Calculated properties

r2SCAN run on HfVO4 (P21), (001) surface, 5.0 Å film (remark: doubtful: it includes the strain energy of another functional's geometry) finished: surface formation energy = 2.6 J/m^2